{"compound": "CH2CH/Al3Ta(110) (Al-terminated)", "method": "rev-vdW-DF2", "minimum adsorbate–surface C–Al distance [angstrom]": 2.02, "maximum C-H bond length within the adsorbate [angstrom]": 1.10, "intramolecular C–C bond length of the adsorbed species [angstrom]": 1.38}
{"compound": "CH3C(CH2)CH2* on Al-terminated θ-CuAl2(001)", "method": "rev-vdW-DF2", "minimum adsorbate–surface C–Al distance [angstrom]": 2.00, "length of the longest C-C bond within the adsorbed species [angstrom]": 1.54}
{"compound": "CH3CH2CH2CH2/Al3Ti(110) (Al-terminated)", "method": "rev-vdW-DF2", "minimum adsorbate–surface C–Al distance [angstrom]": 2.03, "intramolecular C–C bond length of the adsorbed species [angstrom]": 1.53}
{"compound": "CH3CC adsorbate on the Al/Rh-terminated RhAl(110) facet", "method": "rev-vdW-DF2", "minimum adsorbate–surface C–Al distance [angstrom]": 1.93, "minimum adsorbate–surface C–Rh distance [angstrom]": 2.20, "length of the longest C-C bond within the adsorbed species [angstrom]": 1.49, "C–H bond distance in the adsorbate [angstrom]": 1.10}